Task: estimate the r2SCAN+DMFT at 600 K with a fixed double counting result for Mn₂Mo₃C (R3, #146) (double counting: fixed, bands: r2scan, kelvin: 600).
Answer: magnetic-ion PDOS normalized to the total DOS at the poorer DMFT gap edge (0 when the gap is absent or determined by a wide band) 0.00 %